DFT results

HSE predicts that Co2SbAsS2 (P21, monoclinic) (+1% [001] uniaxial strain) has a V/N of 15.5 Å³/atom.
HSE predicts that ordered CdS0.75Se0.25 (I4/mmm, tetragonal) has a V/N of 21.0 Å³/atom.